Simulation summary

The reaction SiH2(g) + H* → SiH3* (insertion in a surface bond) at a surface Si atom on H-terminated Si0.5Ge0.5(001)-(2×1) at the in-plane lattice parameter of Si (−2.0% strain) (A = 2.36 nm² per surface cell) was studied in r2SCAN+rVV10 (remark: a structure isn't fully relaxed; one random arrangement of the alloy), where its difference in zero-point energy between the product and the separated reactants (product minus reactants) equals 0.15 eV.